ZrSn2SSe5 in P3m1, #156, In atom occupying a Sn lattice site (In_Sn) (site 2 of 2), 1 of 8 replaced | DFT-LDA | computed widest band gap in the vicinity of the Fermi level: 0.230 eV | computed gap between the highest occupied and lowest unoccupied levels: 0.000 eV
Al4N3F3 in C2 | PBE+D3(BJ) (remark: doubtful: it includes the strain energy of another functional's geometry) | E_f: -2.0 eV/atom